Calculated properties

- HfNi₃H₄ [No. 186]: r2SCAN V/N 8.0 Å3/atom